Simulation summary

crystal, symmetry, system, theory, remark, result
cubic Hf3N4, -, "antimony replacing hafnium, on 1 of 12 sublattice sites", r²SCAN, -, "a 6.746 Å; doped-site bond distance d_avg, averaged over the 8 nearest neighbours 2.393 Å; ΔV_atom/V_atom 1.799 %"
N3 Ta2 W1, P31m, -, PBEsol, doubtful: the cell's symmetry or starting geometry may have kept it from a lower structure, density of states within about 0.4 eV of the Fermi energy 0.511 states/eV per atom
Mg1 Rh2 W1, P4/mmm, "(110) surface, 10.1 Å thick layer", r²SCAN, -, computed bandgap energy 0.00 eV
Ga4NP2Sb, Pmm2, "neutral Ga vacancy (next to 4 P), 32-atom cell, from the pure elements", HSE06, doubtful: it includes the strain energy of another functional's geometry, E_form 3.44 eV
Ag2In3, P4/mbm, "(100) surface, 11.2 Å film", mBEEF, doubtful: it includes the strain energy of another functional's geometry, surface energy γ 0.39 J m-2
Hf1 Sb1 Te4, C2/m, "freestanding sheet, 1-layer-thick film", LDA, -, density of states within about 0.2 eV of the Fermi energy 0.438 states/eV per atom
Al6 As2 P3 Sb1, Cm, "neutral arsenic on the phosphorus site (site 1 of 3), vs. pure elements, 36 atoms/cell", PBEsol, -, E_form 0.21 eV
ordered Ta0.5Nb0.5Ru3, P4/mmm, -, WC, -, density of states within about 0.4 eV of the Fermi energy 1.117 states/eV per atom
clinopyroxene MgGeO3, -, "tin replacing germanium, on 1 of 8 sublattice sites", r²SCAN, -, ΔE_sub 1.20 eV
Al2 Pd9 Ti1, P4/mmm, "neutral titanium monovacancy, supercell of 48 atoms", PBEsol, -, density of states within about 0.4 eV of the Fermi energy 0.719 states/eV per atom
Ag4 Ta1, I4/m, -, r²SCAN, -, computed bandgap energy 0.00 eV
H1 S2 Ta1, R3m, "selenium replacing sulfur (site 1 of 2), on 1 of 14 sublattice sites", PET-OMat-S (machine-learned potential), doubtful: it includes the strain energy of another functional's geometry, ΔE_sub 0.27 eV